First-principles data

Crystal & Symmetry & Case & measured & Functional & Remark & Result \\
\hline
CaF$_2$(110) (Fm$\bar{3}$m) on ZnTe(110) (F$\bar{4}$3m) & - & - & - & r²SCAN+rVV10 & - & work per unit area to separate the interface into two free surfaces 0.284 J m-2; closest atomic contact across the interface 1.98 Å; interface dipole (ID) -1.01 eV \\
C2/m Pt3Si(10-1) on I-42d CuBSe2(101) & - & - & - & r²SCAN+rVV10 & this method failed a lab check: work of separation & work per unit area to separate the interface into two free surfaces 1.68 J m-2 \\
GaAs(110) with a Tb overlayer & - & - & Tb on GaAs: Schottky barrier for electrons 0.75 eV (film, 1e+16 carriers per cm³, MOCVD-grown GaAs, metal deposited in UHV, I-V) & r²SCAN with HSE06 band edges & this method failed a lab check: a barrier's change between two contacts on one III–V crystal; this method failed a lab check: a barrier's change between two nitrides or other such compounds on Si or Ge; 4f levels left out & electron injection barrier 0.461 eV; hole injection barrier 0.764 eV \\
Cu(111) (Fm$\bar{3}$m) on KTbS$_2$(10$\bar{1}$4) (R$\bar{3}$m), fit 3 & - & - & - & r²SCAN+rVV10 & this method failed a lab check: work of separation & work per unit area to separate the interface into two free surfaces 0.884 J m-2 \\
P-3m1 MgI2(01-11) on R-3m NaErS2(10-14) & - & - & - & r²SCAN+rVV10 & - & work per unit area to separate the interface into two free surfaces 0.485 J m-2; closest atomic contact across the interface 2.49 Å; interface dipole (ID) 0.711 eV \\
SmRh(100) (Pm$\bar{3}$m) contact on KH(100) (Fm$\bar{3}$m) & - & - & - & r²SCAN+rVV10 with HSE06 band edges & this method failed a lab check: a barrier's change between two metals on one substrate; 4f levels left out & electron injection barrier 0.420 eV; hole injection barrier 4.09 eV \\
NbPd$_3$(112) (I4/mmm) on CaMg$_2$Sb$_2$(0001) (P$\bar{3}$m1), fit 3 & - & - & - & r²SCAN+rVV10 & this method failed a lab check: work of separation & work per unit area to separate the interface into two free surfaces 1.74 J m-2 \\
CaCd$_2$P$_2$(0001) (P$\bar{3}$m1) on MoTe$_2$(0001) (P6$_3$/mmc) & - & - & - & r²SCAN+rVV10 & - & work per unit area to separate the interface into two free surfaces 0.472 J m-2; closest atomic contact across the interface 3.19 Å; interface dipole (ID) -0.465 eV \\
HfSiO$_4$ covered by Ru$_3$Rh & - & - & - & r²SCAN with HSE06 band edges & a learned potential made the glass; doubtful & hole injection barrier 4.00 eV \\
La2Ni16Ga & R3m & (0001) surface & - & DFT (r2SCAN) & - & E$_{surf}$ 1.87 J m-2 \\
I41/amd TbVO4(110) on P63mc ZnO(10-10) & - & - & - & r²SCAN+rVV10 with HSE06 band edges & 4f levels left out & VBO (TbVO$_4$ − ZnO) -1.53 eV; CBO (TbVO$_4$ − ZnO) 0.408 eV \\
Fm-3m NaF(100) on Pm-3m BaZrO3(100) & - & - & - & r²SCAN+rVV10 with HSE06 band edges & - & VBO (NaF − BaZrO$_3$) -2.84 eV; CBO (NaF − BaZrO$_3$) 1.32 eV \\
InSb(110) (F$\bar{4}$3m) covered by ZrSe$_2$(0001) (P$\bar{3}$m1) & - & - & - & r²SCAN+rVV10 with HSE06 band edges & - & VBO (ZrSe$_2$ − InSb) -0.664 eV; CBO (ZrSe$_2$ − InSb) 0.0930 eV \\
Ni$_3$MnTe$_4$ & P$\bar{3}$m1 & - & - & DFT (r2SCAN) & - & largest local moment 4.21 μ_B; magnetisation μ$_{0M}$ 0.23 T; absolute spin polarisation at the Fermi level 69 %; lowest energy among non-FM spin configurations, referenced to FM 35 meV per magnetic atom \\
Ba$_3$P$_{14}$(011) (P2$_1$/c) on WS$_2$(0001) (P6$_3$/mmc) & - & - & - & r²SCAN+rVV10 & - & work per unit area to separate the interface into two free surfaces 0.00795 J m-2; closest atomic contact across the interface 3.28 Å; interface dipole (ID) -0.133 eV \\
Pa-3 SrN2O6(110) on Fd-3m Ge(110), fit 2 & - & - & - & r²SCAN+rVV10 with HSE06 band edges & - & VBO (SrN$_2$O$_6$ − Ge) -4.72 eV; CBO (SrN$_2$O$_6$ − Ge) 0.395 eV \\